CuIrTi (Cmcm), with the lattice vectors of ZrIrCu by DFT (PBEsol) (remark: without LO-TO splitting) => highest zone-center phonon frequency 230 cm⁻¹
Al4Ir (R-3m) by DFT (r2SCAN) (remark: without LO-TO splitting) => highest zone-center phonon frequency 369 cm⁻¹
Al2Ge2Y (P-3m1) by hybrid DFT (HSE06) (remark: without LO-TO splitting) => highest zone-center phonon frequency 305 cm⁻¹
BaCu4Sb2 (Cmmm) by DFT (PBEsol) (remark: without LO-TO splitting) => highest zone-center phonon frequency 227 cm⁻¹